First-principles data

formula, space group, case, theory, remark, relative energy vs. P3m1 ordering [meV/atom]
W₂S₃Se, No. 187, P6̄m2 atomic arrangement with 15% mixed pairs, HSE06, doubtful: it includes the strain energy of another functional's geometry, 1.733